Compound, Symmetry, System, Method, Remark, log10 of the equilibrium concentration of dissolved S in atoms per host atom at 100 °C, log10 of the equilibrium concentration of dissolved S in atoms per host atom at 400 °C, log10 of the equilibrium concentration of dissolved S in atoms per host atom at 800 °C
ZrSi₂ (zirconium disilicide), "Cmcm, no. 63", "interstitial S atom, S kicks out one Si and occupies its site, H₂S and H₂ partial pressures of 1 bar each, neglecting compound formation", r²SCAN+rVV10 on rescaled r²SCAN geometries, not checked against measurements, -45.5, -26.2, -17.0
CoSi (cobalt monosilicide), "P2₁3, no. 198", "interstitial S atom, H₂S/H₂ atmosphere at 1 bar per gas, in the absence of compound formation", r2SCAN, "not checked against measurements; the small cell strains the interstitial, raising its energy", -100.4, -56.9, -36.5
TiAl₃ (titanium trialuminide), "I4/mmm, no. 139", "interstitial S atom, H₂S/H₂ atmosphere at 1 bar per gas, in the absence of compound formation", r²SCAN+rVV10 on rescaled r²SCAN geometries, not checked against measurements, -30.7, -18.4, -12.5
Ta₂N (tantalum heminitride), "P3̄1m, no. 162", "interstitial S atom, S_N plus the kicked-out N atom, p_S₂ = 1 bar, competing compounds not considered", r2SCAN, "not checked against measurements; the lowest interstitial has a host atom off its site, which may take a high barrier to reach; in the undisturbed crystal it would dissolve less, bind to vacancies more strongly and perhaps move faster", -35.3, -22.0, -15.8